Relaxed structures from a DFT study of Mg on Ga's site at the Ga core of the 30° Shockley partial in GaSb (F-43m)

They can include metastable forms and reference structures, such as a clean host or a free molecule. Learned potentials proposed many of the starting structures, and made any amorphous part.

The defect in the perfect supercell (Ga287MgSb288), relaxed in r2SCAN:
576
Lattice="22.5373 -21.2484 0 22.5373 21.2484 0 0 0 17.3492" pbc="T T T"
Sb 22.536 -18.593 0
Ga 25.038 -17.709 0.001
Sb 25.038 -15.052 0.001
Sb 17.529 -15.048 0.001
Ga 20.032 -14.164 0.001
Ga 27.541 -14.168 0.002
Sb 12.52 -11.508 0
Sb 20.032 -11.508 0
Sb 27.541 -11.512 0.002
Ga 15.024 -10.624 0
Ga 22.536 -10.624 0.001
Ga 30.044 -10.626 -0.001
Sb 15.024 -7.967 -0.001
Sb 22.534 -7.968 0
Sb 30.021 -7.969 0.017
Ga 10.016 -7.082 0
Ga 17.528 -7.082 0
Ga 25.038 -7.084 0.001
Sb 10.017 -4.425 -0.001
Sb 17.529 -4.426 0
Sb 25.044 -4.428 0
Ga 5.005 -3.541 0
Ga 12.52 -3.54 0
Ga 20.034 -3.543 0
Ga 27.55 -3.546 -0.001
Sb 5.007 -0.885 -0.001
Sb 12.521 -0.884 0
Sb 20.035 -0.886 -0.001
Sb 27.549 -0.888 -0.001
Sb 35.049 -0.859 0.016
Sb 42.57 -0.887 -0.001
Ga 7.511 0.001 0
Ga 15.025 0.002 0
Ga 22.54 -0.001 0
Ga 30.055 -0.005 -0.001
Ga 37.561 0.003 0
Sb 7.512 2.656 0
Sb 15.025 2.659 -0.001
Sb 22.539 2.656 -0.001
Sb 30.051 2.654 0
Sb 37.563 2.661 0.002
Ga 10.016 3.544 0.001
Ga 17.53 3.542 -0.001
Ga 25.043 3.541 0
Ga 32.553 3.544 0
Ga 40.066 3.544 0.001
Sb 10.018 6.199 -0.001
Sb 17.529 6.197 -0.002
Sb 25.042 6.197 -0.001
Sb 32.553 6.201 0
Ga 12.521 7.096 -0.001
Ga 20.032 7.085 0
Ga 27.545 7.082 0
Ga 35.057 7.083 0
Sb 27.546 9.739 -0.001
Ga 15.044 10.626 0.032
Ga 22.534 10.625 0
Ga 30.048 10.626 0
Sb 22.538 13.282 -0.002
Sb 30.05 13.282 -0.001
Ga 17.535 14.145 0.033
Ga 25.04 14.165 -0.001
Sb 25.04 16.822 -0.001
Ga 20.019 17.7 -0.001
Ga 22.533 21.246 0.001
Sb 15.067 13.253 0.06
Ga 21.282 -17.708 2.169
Sb 21.283 -15.051 2.169
Sb 28.799 -15.05 2.169
Ga 16.276 -14.164 2.17
Ga 23.786 -14.167 2.17
Sb 16.276 -11.507 2.169
Sb 23.785 -11.511 2.17
Sb 31.305 -11.507 2.166
Ga 11.267 -10.624 2.168
Ga 18.78 -10.623 2.169
Ga 26.289 -10.627 2.171
Sb 11.269 -7.966 2.167
Sb 18.779 -7.967 2.169
Sb 26.277 -7.97 2.176
Sb 33.813 -7.963 2.157
Ga 13.772 -7.082 2.168
Ga 21.283 -7.084 2.169
Ga 28.776 -7.087 2.179
Ga 36.338 -7.105 2.179
Sb 6.26 -4.425 2.168
Sb 13.773 -4.425 2.168
Sb 21.287 -4.428 2.168
Sb 28.8 -4.429 2.17
Sb 36.307 -4.436 2.157
Ga 38.809 -3.551 2.162
Ga 8.763 -3.541 2.168
Ga 16.277 -3.54 2.168
Ga 23.791 -3.543 2.169
Ga 31.31 -3.55 2.161
Sb 1.253 -0.884 2.169
Sb 8.764 -0.884 2.168
Sb 16.278 -0.884 2.168
Sb 23.792 -0.887 2.168
Sb 31.304 -0.888 2.17
Sb 38.812 -0.89 2.167
Ga 3.755 0.001 2.169
Ga 11.268 0.001 2.169
Ga 18.782 -0.001 2.168
Ga 26.297 -0.003 2.168
Ga 33.801 0.018 2.179
Ga 41.314 -0.004 2.167
Sb 3.756 2.657 2.169
Sb 11.269 2.656 2.169
Sb 18.783 2.655 2.167
Sb 26.295 2.654 2.167
Sb 33.801 2.671 2.175
Sb 41.317 2.655 2.168
Ga 6.26 3.542 2.169
Ga 13.772 3.544 2.169
Ga 21.286 3.541 2.168
Ga 28.799 3.539 2.169
Ga 36.309 3.544 2.171
Sb 13.774 6.199 2.167
Sb 21.286 6.198 2.167
Sb 28.798 6.196 2.168
Sb 36.309 6.201 2.17
Ga 8.765 7.086 2.167
Ga 16.286 7.065 2.18
Ga 23.79 7.083 2.168
Ga 31.3 7.084 2.169
Sb 16.289 9.711 2.182
Sb 23.79 9.739 2.167
Sb 31.301 9.741 2.168
Ga 11.274 10.63 2.162
Ga 18.783 10.623 2.172
Ga 26.293 10.624 2.168
Sb 18.814 13.28 2.183
Sb 26.296 13.281 2.167
Ga 21.306 14.164 2.181
Ga 28.797 14.167 2.168
Sb 21.285 16.822 2.166
Ga 23.786 17.707 2.169
Sb 22.536 -18.593 4.337
Ga 25.04 -17.707 4.337
Sb 17.527 -15.051 4.338
Sb 25.041 -15.051 4.337
Ga 20.03 -14.166 4.338
Ga 27.545 -14.165 4.338
Sb 12.519 -11.507 4.337
Sb 20.03 -11.509 4.338
Sb 27.546 -11.509 4.338
Ga 15.023 -10.623 4.337
Ga 22.534 -10.625 4.339
Ga 30.052 -10.624 4.336
Sb 15.023 -7.966 4.337
Sb 22.529 -7.968 4.34
Sb 30.05 -7.968 4.336
Ga 10.018 -7.082 4.336
Ga 17.525 -7.082 4.337
Ga 25.032 -7.084 4.344
Ga 32.561 -7.09 4.328
Sb 10.017 -4.425 4.337
Sb 17.529 -4.425 4.337
Sb 25.042 -4.427 4.338
Sb 32.557 -4.43 4.335
Sb 40.065 -4.429 4.334
Ga 5.008 -3.54 4.338
Ga 12.52 -3.54 4.337
Ga 20.034 -3.543 4.337
Ga 27.549 -3.544 4.338
Ga 35.065 -3.549 4.327
Sb 5.009 -0.883 4.337
Sb 12.522 -0.884 4.337
Sb 20.035 -0.888 4.335
Sb 27.546 -0.887 4.338
Sb 35.057 -0.887 4.336
Sb 42.569 -0.887 4.336
Ga 7.512 0.002 4.338
Ga 15.025 0.001 4.337
Ga 22.539 -0.002 4.336
Ga 30.051 -0.004 4.337
Ga 37.561 -0.005 4.335
Sb 7.514 2.658 4.337
Sb 15.026 2.657 4.337
Sb 22.54 2.655 4.335
Sb 30.05 2.655 4.338
Sb 37.56 2.654 4.338
Ga 10.018 3.544 4.338
Ga 17.534 3.531 4.341
Ga 25.043 3.54 4.336
Ga 32.55 3.549 4.343
Ga 40.064 3.539 4.337
Sb 10.019 6.2 4.337
Sb 17.538 6.183 4.345
Sb 25.044 6.196 4.335
Sb 32.551 6.205 4.34
Ga 12.524 7.086 4.336
Ga 20.037 7.08 4.339
Ga 27.546 7.082 4.337
Ga 35.056 7.084 4.338
Sb 12.523 9.742 4.335
Sb 20.039 9.736 4.338
Sb 27.547 9.739 4.336
Ga 15.031 10.622 4.337
Ga 22.541 10.623 4.339
Ga 30.049 10.627 4.336
Sb 22.555 13.279 4.345
Sb 30.053 13.283 4.335
Ga 17.533 14.16 4.337
Ga 25.053 14.166 4.342
Sb 25.043 16.823 4.337
Ga 20.03 17.703 4.336
Ga 22.534 21.247 4.337
Sb 15.028 13.279 4.354
Ga 21.283 -17.708 6.506
Sb 21.284 -15.051 6.506
Sb 28.799 -15.049 6.506
Ga 16.274 -14.167 6.506
Ga 23.788 -14.166 6.506
Sb 16.274 -11.509 6.505
Sb 23.789 -11.509 6.506
Sb 31.305 -11.506 6.506
Ga 11.267 -10.622 6.506
Ga 18.777 -10.624 6.506
Ga 26.293 -10.625 6.507
Sb 11.268 -7.965 6.506
Sb 18.774 -7.967 6.506
Sb 26.293 -7.968 6.506
Sb 33.807 -7.966 6.506
Ga 13.771 -7.082 6.506
Ga 21.276 -7.083 6.506
Ga 28.801 -7.087 6.507
Ga 36.315 -7.087 6.506
Sb 6.262 -4.424 6.506
Sb 13.773 -4.425 6.505
Sb 21.285 -4.427 6.506
Sb 28.801 -4.429 6.506
Sb 36.307 -4.428 6.505
Ga 8.765 -3.54 6.506
Ga 16.276 -3.541 6.506
Ga 23.79 -3.542 6.506
Ga 31.308 -3.548 6.507
Ga 38.813 -3.549 6.506
Sb 1.252 -0.885 6.506
Sb 8.766 -0.883 6.506
Sb 16.278 -0.885 6.506
Sb 23.79 -0.886 6.505
Sb 31.304 -0.889 6.506
Sb 38.812 -0.889 6.506
Ga 3.755 0.001 6.506
Ga 11.269 0.002 6.506
Ga 18.785 -0.008 6.506
Ga 26.294 -0.001 6.506
Ga 33.808 -0.005 6.506
Ga 41.315 -0.004 6.506
Sb 18.788 2.645 6.506
Sb 3.756 2.657 6.506
Sb 11.27 2.658 6.506
Sb 26.294 2.656 6.505
Sb 33.804 2.655 6.506
Sb 41.317 2.654 6.506
Ga 6.26 3.543 6.506
Ga 13.774 3.543 6.506
Ga 21.289 3.538 6.506
Ga 28.797 3.54 6.506
Ga 36.308 3.539 6.506
Sb 13.775 6.199 6.506
Sb 21.291 6.194 6.505
Sb 28.797 6.197 6.506
Sb 36.308 6.197 6.506
Ga 8.767 7.086 6.506
Ga 16.281 7.079 6.506
Ga 23.794 7.08 6.506
Ga 31.298 7.09 6.506
Sb 16.281 9.734 6.505
Sb 23.795 9.736 6.506
Sb 31.3 9.745 6.506
Ga 11.274 10.626 6.506
Ga 18.784 10.623 6.506
Ga 26.297 10.623 6.506
Sb 18.788 13.28 6.505
Sb 26.308 13.28 6.506
Ga 21.291 14.165 6.506
Ga 28.806 14.168 6.506
Sb 21.285 16.822 6.506
Ga 23.788 17.706 6.506
Sb 22.536 -18.592 8.674
Ga 25.04 -17.707 8.675
Sb 17.527 -15.051 8.674
Sb 25.041 -15.05 8.674
Ga 20.03 -14.166 8.674
Ga 27.546 -14.165 8.675
Sb 12.519 -11.507 8.674
Sb 20.03 -11.509 8.674
Sb 27.547 -11.509 8.675
Ga 15.023 -10.623 8.674
Ga 22.534 -10.625 8.674
Ga 30.052 -10.623 8.677
Sb 15.023 -7.966 8.675
Sb 22.529 -7.968 8.671
Sb 30.051 -7.967 8.676
Ga 10.018 -7.082 8.676
Ga 17.525 -7.082 8.676
Ga 25.032 -7.084 8.67
Ga 32.562 -7.089 8.685
Sb 10.017 -4.425 8.674
Sb 17.529 -4.425 8.675
Sb 25.042 -4.427 8.674
Sb 32.557 -4.43 8.678
Sb 40.064 -4.429 8.677
Ga 35.066 -3.55 8.685
Ga 5.008 -3.54 8.675
Ga 12.52 -3.54 8.675
Ga 20.034 -3.544 8.676
Ga 27.549 -3.544 8.675
Sb 5.009 -0.883 8.674
Sb 12.522 -0.884 8.674
Sb 20.035 -0.888 8.676
Sb 27.546 -0.886 8.673
Sb 35.056 -0.888 8.675
Sb 42.569 -0.887 8.675
Ga -0.003 -0.001 8.675
Ga 7.512 0.002 8.675
Ga 15.025 0.001 8.675
Ga 22.539 -0.002 8.676
Ga 30.051 -0.004 8.675
Ga 37.56 -0.005 8.676
Sb 7.514 2.658 8.674
Sb 15.026 2.657 8.675
Sb 22.54 2.655 8.675
Sb 30.05 2.655 8.674
Sb 37.56 2.654 8.674
Ga 10.017 3.545 8.675
Ga 17.534 3.531 8.671
Ga 25.043 3.54 8.676
Ga 32.55 3.549 8.669
Ga 40.063 3.539 8.675
Sb 10.019 6.201 8.676
Sb 17.538 6.184 8.668
Sb 25.044 6.196 8.676
Sb 32.551 6.205 8.672
Ga 12.524 7.087 8.676
Ga 20.038 7.08 8.673
Ga 27.546 7.082 8.676
Ga 35.056 7.084 8.674
Sb 12.523 9.743 8.678
Sb 20.039 9.736 8.673
Sb 27.547 9.739 8.675
Ga 15.031 10.621 8.674
Ga 22.541 10.623 8.673
Ga 30.049 10.627 8.676
Sb 15.028 13.279 8.657
Sb 22.555 13.28 8.667
Sb 30.053 13.283 8.677
Ga 17.533 14.161 8.674
Ga 25.053 14.166 8.671
Sb 25.043 16.823 8.674
Ga 20.03 17.703 8.676
Ga 21.282 -17.708 10.843
Sb 21.283 -15.051 10.842
Sb 28.799 -15.049 10.843
Ga 16.276 -14.164 10.842
Ga 23.786 -14.167 10.842
Sb 16.276 -11.507 10.842
Sb 23.786 -11.511 10.842
Sb 31.305 -11.507 10.845
Ga 11.268 -10.624 10.844
Ga 18.78 -10.624 10.843
Ga 26.29 -10.627 10.843
Sb 11.269 -7.966 10.844
Sb 18.779 -7.967 10.843
Sb 26.277 -7.97 10.836
Ga 13.772 -7.082 10.844
Ga 21.283 -7.084 10.843
Ga 28.776 -7.086 10.834
Ga 36.338 -7.105 10.833
Sb 6.26 -4.425 10.843
Sb 13.773 -4.425 10.843
Sb 21.286 -4.428 10.844
Sb 28.8 -4.428 10.842
Ga 8.763 -3.541 10.843
Ga 16.277 -3.54 10.844
Ga 23.791 -3.543 10.844
Sb 1.253 -0.884 10.843
Sb 8.765 -0.884 10.843
Sb 16.278 -0.884 10.844
Sb 23.792 -0.887 10.843
Sb 31.303 -0.889 10.842
Sb 38.812 -0.89 10.844
Ga 3.755 0.001 10.843
Ga 11.268 0.001 10.843
Ga 18.783 -0.001 10.845
Ga 26.297 -0.003 10.844
Ga 33.8 0.018 10.833
Ga 41.315 -0.003 10.845
Sb 3.756 2.657 10.843
Sb 11.269 2.656 10.843
Sb 18.783 2.655 10.844
Sb 26.295 2.654 10.844
Sb 33.801 2.672 10.836
Sb 41.317 2.655 10.843
Ga 6.26 3.543 10.843
Ga 13.772 3.543 10.844
Ga 21.287 3.541 10.844
Ga 28.799 3.539 10.844
Ga 36.309 3.544 10.842
Sb 13.774 6.199 10.845
Sb 21.287 6.197 10.844
Sb 28.798 6.197 10.844
Sb 36.309 6.201 10.842
Ga 8.765 7.086 10.846
Ga 16.286 7.065 10.833
Ga 23.79 7.083 10.844
Ga 31.301 7.084 10.844
Sb 16.289 9.711 10.828
Sb 23.79 9.739 10.844
Sb 31.301 9.741 10.844
Ga 18.784 10.622 10.84
Ga 26.293 10.625 10.844
Sb 18.814 13.28 10.827
Sb 26.296 13.281 10.844
Ga 21.306 14.165 10.832
Ga 28.798 14.167 10.844
Sb 21.286 16.822 10.845
Ga 23.787 17.707 10.843
Sb 33.813 -7.963 10.855
Sb 36.307 -4.436 10.855
Ga 31.311 -3.55 10.854
Ga 38.809 -3.551 10.851
Ga 11.274 10.63 10.852
Sb 15.069 13.251 12.948
Sb 22.536 -18.593 13.011
Ga 25.039 -17.708 13.011
Sb 25.038 -15.052 13.011
Sb 17.529 -15.047 13.011
Ga 20.032 -14.164 13.011
Ga 27.541 -14.167 13.011
Sb 12.52 -11.508 13.012
Sb 20.032 -11.508 13.011
Sb 27.542 -11.511 13.01
Ga 15.024 -10.624 13.012
Ga 22.536 -10.624 13.012
Ga 30.046 -10.626 13.014
Sb 15.024 -7.967 13.012
Sb 22.534 -7.968 13.011
Sb 30.019 -7.969 12.995
Ga 10.016 -7.082 13.012
Ga 17.527 -7.082 13.012
Ga 25.038 -7.085 13.012
Ga 32.521 -7.106 13.025
Sb 10.017 -4.425 13.012
Sb 17.529 -4.426 13.012
Sb 25.043 -4.428 13.012
Sb 32.567 -4.437 13.015
Sb 40.058 -4.436 13.02
Ga 5.005 -3.541 13.012
Ga 12.52 -3.54 13.012
Ga 20.034 -3.543 13.012
Ga 27.55 -3.546 13.013
Ga 35.065 -3.506 13.023
Sb 5.007 -0.885 13.012
Sb 12.521 -0.884 13.012
Sb 20.035 -0.886 13.012
Sb 27.549 -0.888 13.012
Sb 35.048 -0.856 12.995
Sb 42.57 -0.887 13.012
Ga 7.511 0.001 13.012
Ga 15.025 0.002 13.012
Ga 22.54 -0.001 13.012
Ga 30.054 -0.004 13.013
Ga 37.561 0.002 13.013
Sb 7.512 2.657 13.012
Sb 15.026 2.658 13.012
Sb 22.539 2.656 13.012
Sb 30.051 2.654 13.012
Sb 37.562 2.66 13.01
Ga 10.016 3.544 13.012
Ga 17.53 3.542 13.013
Ga 25.043 3.541 13.012
Ga 32.553 3.544 13.012
Ga 40.066 3.544 13.011
Sb 10.018 6.199 13.013
Sb 17.529 6.197 13.014
Sb 25.042 6.197 13.012
Sb 32.553 6.201 13.012
Ga 12.521 7.097 13.013
Ga 20.031 7.085 13.012
Ga 27.545 7.082 13.012
Ga 35.057 7.083 13.012
Sb 20.032 9.741 13.013
Sb 27.546 9.739 13.012
Sb 12.527 9.75 13.021
Ga 15.045 10.624 12.981
Ga 22.534 10.626 13.012
Ga 30.048 10.626 13.012
Sb 22.538 13.283 13.014
Sb 30.05 13.283 13.012
Ga 17.536 14.144 12.978
Ga 25.04 14.165 13.013
Sb 25.04 16.822 13.012
Ga 20.019 17.7 13.013
Ga 22.534 21.246 13.011
Ga 21.29 -17.698 15.181
Sb 28.785 -15.064 15.181
Sb 21.288 -15.044 15.18
Ga 16.276 -14.165 15.181
Ga 23.79 -14.162 15.181
Sb 16.276 -11.508 15.18
Sb 23.789 -11.507 15.18
Sb 31.282 -11.537 15.181
Ga 11.267 -10.624 15.181
Ga 18.78 -10.624 15.181
Ga 26.293 -10.624 15.181
Ga 33.767 -10.624 15.181
Sb 11.269 -7.967 15.18
Sb 18.779 -7.967 15.18
Sb 26.289 -7.967 15.181
Sb 33.726 -7.997 15.181
Ga 13.772 -7.082 15.181
Ga 21.283 -7.084 15.181
Ga 28.795 -7.088 15.182
Mg 36.308 -7.079 15.178
Sb 6.26 -4.425 15.18
Sb 13.773 -4.425 15.18
Sb 21.287 -4.427 15.18
Sb 28.803 -4.429 15.18
Sb 36.31 -4.336 15.18
Ga 31.313 -3.551 15.18
Ga 8.763 -3.54 15.181
Ga 16.277 -3.541 15.181
Ga 23.792 -3.543 15.181
Ga 38.801 -3.506 15.181
Sb 1.248 -0.888 15.18
Sb 8.764 -0.884 15.18
Sb 16.278 -0.884 15.18
Sb 23.792 -0.886 15.18
Sb 31.306 -0.89 15.18
Sb 38.834 -0.856 15.181
Ga 3.75 -0.005 15.181
Ga 11.268 0.002 15.181
Ga 18.783 -0.001 15.181
Ga 26.297 -0.003 15.181
Ga 33.808 0.002 15.181
Ga 41.329 0.019 15.18
Sb 3.75 2.65 15.18
Sb 11.269 2.658 15.18
Sb 18.783 2.655 15.18
Sb 26.295 2.655 15.18
Sb 33.804 2.66 15.18
Sb 41.326 2.672 15.18
Ga 6.252 3.532 15.181
Ga 13.773 3.547 15.181
Ga 21.286 3.542 15.181
Ga 28.799 3.539 15.181
Ga 36.309 3.541 15.181
Sb 13.773 6.203 15.18
Sb 21.285 6.199 15.18
Sb 28.798 6.197 15.18
Sb 36.309 6.199 15.18
Ga 8.748 7.065 15.181
Ga 16.276 7.096 15.181
Ga 23.788 7.084 15.181
Ga 31.3 7.085 15.181
Sb 16.269 9.749 15.181
Sb 23.788 9.74 15.18
Sb 31.301 9.742 15.18
Ga 18.772 10.63 15.181
Ga 26.292 10.624 15.181
Sb 18.77 13.286 15.18
Sb 26.296 13.281 15.18
Ga 21.272 14.161 15.181
Ga 28.797 14.167 15.181
Sb 21.28 16.819 15.18
Ga 23.781 17.703 15.18
Ga 32.523 -7.105 17.337
Sb 32.565 -4.437 17.347
Sb 40.058 -4.435 17.34
Ga 35.064 -3.509 17.339
Sb 12.526 9.75 17.341
Sb 20.031 9.741 17.347
